Computed values

At the HSE06//r2SCAN+rVV10 level, the removal of one surface atom as SiBr4(g) on initially clean β-Si₃N₄(101̄0) with 1.5 N/nm² replaced by Br (3 Br per N) (1.32 nm² cell) (remark: not checked against measurements; a rebuilt layer, which a real surface needn't reach; an upper bound) shows an energy cost of removal at the easiest site found, with any ligands abstracted from the surface of 8.55 eV. At the rev-vdW-DF2//r2SCAN+rVV10 level, the removal of one surface atom as SiCl(g) on initially bare Si(111), with adatoms and rest atoms (2×2), after adsorbing 1.3 Cl per nm² (1.53 nm² cell) (remark: not checked against measurements; an upper bound) shows an energy cost of removal at the easiest site found, with any ligands abstracted from the surface of 5.42 eV. At the HSE06//r2SCAN+rVV10 level, the removal of one surface atom as GeBr4(g) on H-terminated Ge(100)-(2×1), one H per dimer atom, after substituting Br for 6.3 H per nm² (1.28 nm² cell) (remark: not checked against measurements; an upper bound) shows an energy cost of removal at the easiest site found, with any ligands abstracted from the surface of 4.03 eV. At the rev-vdW-DF2//r2SCAN+rVV10 level, the removal of one surface atom as WI(g) on I/W(110) with 7.1 I atoms nm⁻² adsorbed on the originally clean surface (0.85 nm² cell) (remark: not checked against measurements; an upper bound) shows an energy cost of removal at the easiest site found, with any ligands abstracted from the surface of 9.69 eV. According to rev-vdW-DF2//r2SCAN+rVV10, the removal of one surface atom as SiCl(g) on 4H-SiC(0001̄) with one H on each top C atom, after adsorbing 2.0 HCl per nm² (0.98 nm² cell) (remark: not checked against measurements; a rebuilt layer, which a real surface needn't reach; an upper bound; on the hexagonally stacked one of this polytype's two terraces) has an energy cost of removal at the easiest site found, with any ligands abstracted from the surface of 8.73 eV. At the HSE06//r2SCAN+rVV10 level, the removal of one surface atom as GaF3(g) on GaN (101̄0) slab, F-capped at every top Ga and H-capped at every top N, with 2.0 HF/nm² adsorbed (0.99 nm² cell) (remark: not checked against measurements; an upper bound) shows an energy cost of removal at the easiest site found, with any ligands abstracted from the surface of 2.95 eV.